Computed values

1. monoclinic SnNbHf2S8 [P2/m], -2% strain applied along the [001] axis: HSE06+D3(BJ) mean atomic volume 20.3 Å³/atom